Calculated properties

SnSi6C3 [Cm], +1.8% shear deformation between [100] and [010] / GFN1-xTB (tight binding) / density of states within about 0.2 eV of the Fermi level 0.246 states/eV per atom
PbSi2N4 [Cc] / PBEsol / volume 11.8 Å³ per atom
NbPbS2 [P6_3/mmc] / LDA / formation energy -1.07 eV per atom
AlVGe2 [R3m] / revPBE (remark: doubtful) / density of states within about 0.2 eV of the Fermi level 0.665 states/eV per atom
Al4P2AsSb [Pmm2], +3% uniaxial strain along [001] / PBEsol (remark: without LO-TO splitting) / highest zone-center phonon 393 cm⁻¹
Sn2GeGa5 [P3m1] / BLYP / density of states within about 0.2 eV of the Fermi level 0.446 states/eV per atom
TiNbCo4Al2 [Pmm2], +2% [001] uniaxial strain / PBEsol / volume 12.6 Å³ per atom
Hf2TiO6 [Immm] / r2SCAN (remark: doubtful) / hole mass (harmonic mean over directions) 0.666 m_e